r2SCAN gives zirconium(IV) nitride (Zr3N4) (space group C2/m) a net moment of 0.00 μB/atom.
r2SCAN gives Al5Co6Mn (space group P-3m1) (remark: the magnetic order is undecided) a net moment of 0.00 μB/atom.
r2SCAN predicts that Ti8N5 (space group R-3m) has a net moment of 0.00 μB/atom.
PBEsol predicts that Y16PdAl15O48 (space group P-1) (remark: the magnetic order is undecided) has a net moment of 0.01 μB/atom.
PBEsol gives Au15Ag20Ti (space group Pmm2) a net moment of 0.00 μB/atom.
r2SCAN predicts that InScO (space group R-3m) has a net moment of 0.00 μB/atom.
r2SCAN+U gives VMo2O6 (space group Pmn21) a net moment of 0.56 μB/atom.
PBEsol predicts that Sc3Mg4Al (space group Immm) has a net moment of 0.00 μB/atom.
r2SCAN+rVV10 gives Pb2BrClF2 (space group P4/nmm) a net moment of 0.00 μB/atom.
r2SCAN+rVV10 predicts that calcium metaplumbate (CaPbO3) (space group Pnma) has a net moment of 0.00 μB/atom.
r2SCAN predicts that RuCePN (space group P4/nmm) has a net moment of 0.00 μB/atom.
r2SCAN gives PdAsS (space group P213) a net moment of 0.00 μB/atom.